With PBE0@PBE, we obtain for BaPbZr2O6 (space group Amm2, no. 38) a calculated smallest direct gap of 5.850 eV.

With DFT (PBEsol), we obtain for Li2H2OTe (space group Pm, no. 6) a lattice constant a of 4.003 Å, a lattice constant b of 4.104 Å, a lattice constant c of 4.762 Å, a density of 3.385 g/cm³, a mean distance to the nearest neighbour of 1.575 Å and a β of the conventional cell of 90.14 °.

With DFT (PBE), we obtain for a 2D slab of Zr3SnS8 an electron affinity of 6.53 eV.

With GFN1-xTB (tight binding), we obtain for W2SSe3 (space group Pmn21, no. 31) a volume of 18.3 Å³ per atom.